First-principles data

## SeO2 [P212121]
r2SCAN and r2SCAN+rVV10 results
remark: signs depend on the cell's orientation
lattice contribution to the linear electro-optic coefficient r63: 6.45 pm/V
lattice contribution to the linear electro-optic coefficient r41: 6.09 pm/V
lattice contribution to the linear electro-optic coefficient r52: 2.11 pm/V

## Ba2Ag2TeSeF2 [P4mm]
r²SCAN results
remark: signs depend on the cell's orientation
lattice contribution to the linear electro-optic coefficient r13: -0.93 pm/V
lattice contribution to the linear electro-optic coefficient r51: -0.15 pm/V
lattice contribution to the linear electro-optic coefficient r33: 0.45 pm/V

## rubidium copper tantalum selenide RbCu2TaSe4 [#40]
r2SCAN and r2SCAN+rVV10 results
remark: signs depend on the cell's orientation
lattice contribution to the linear electro-optic coefficient r51: -0.15 pm/V
lattice contribution to the linear electro-optic coefficient r23: -0.08 pm/V
lattice contribution to the linear electro-optic coefficient r42: 0.08 pm/V
lattice contribution to the linear electro-optic coefficient r13: 0.33 pm/V
lattice contribution to the linear electro-optic coefficient r33: 0.25 pm/V

## Sm3CuSnS7 [P63]
r²SCAN results
remark: signs depend on the cell's orientation
lattice contribution to the linear electro-optic coefficient r33: 1.33 pm/V
lattice contribution to the linear electro-optic coefficient r13: -0.90 pm/V
lattice contribution to the linear electro-optic coefficient r51: -0.83 pm/V
lattice contribution to the linear electro-optic coefficient r41: -0.08 pm/V

## F12 Mg1 Sb2 [#5]
r2SCAN and r2SCAN+rVV10 results
remark: signs depend on the cell's orientation
lattice contribution to the linear electro-optic coefficient r12: 0.12 pm/V
lattice contribution to the linear electro-optic coefficient r22: -0.10 pm/V
lattice contribution to the linear electro-optic coefficient r41: 0.07 pm/V
lattice contribution to the linear electro-optic coefficient r61: 0.05 pm/V
lattice contribution to the linear electro-optic coefficient r52: -0.05 pm/V
lattice contribution to the linear electro-optic coefficient r43: -0.03 pm/V

## Ag2TeS3 [Cc]
r²SCAN results
remark: signs depend on the cell's orientation
lattice contribution to the linear electro-optic coefficient r33: 6.07 pm/V
lattice contribution to the linear electro-optic coefficient r21: -1.24 pm/V
lattice contribution to the linear electro-optic coefficient r62: -0.71 pm/V
lattice contribution to the linear electro-optic coefficient r53: -0.35 pm/V
lattice contribution to the linear electro-optic coefficient r31: 0.03 pm/V
lattice contribution to the linear electro-optic coefficient r11: 0.15 pm/V

## ordered Mg0.5Hg0.5SnP2 [#82]
r2SCAN and r2SCAN+rVV10 results
remark: signs depend on the cell's orientation
lattice contribution to the linear electro-optic coefficient r63: 0.11 pm/V
lattice contribution to the linear electro-optic coefficient r41: 0.28 pm/V
lattice contribution to the linear electro-optic coefficient r51: -0.05 pm/V
lattice contribution to the linear electro-optic coefficient r13: -0.01 pm/V

## Li4TaNb3O12 [R3]
r²SCAN results
remark: signs depend on the cell's orientation
lattice contribution to the linear electro-optic coefficient r33: 22.9 pm/V
lattice contribution to the linear electro-optic coefficient r51: 15.1 pm/V
lattice contribution to the linear electro-optic coefficient r13: 8.13 pm/V
lattice contribution to the linear electro-optic coefficient r22: -4.71 pm/V
lattice contribution to the linear electro-optic coefficient r11: 0.21 pm/V
lattice contribution to the linear electro-optic coefficient r41: 0.00 pm/V